DFT results

PBEsol gives the neutral point defect Va(Ti) (next to 6 Ge) in Ti3SiGe2 (P6_3/mmc, No. 194) (36-atom cell) a density of states within about 0.4 eV of the Fermi level of 0.482 states/eV per atom.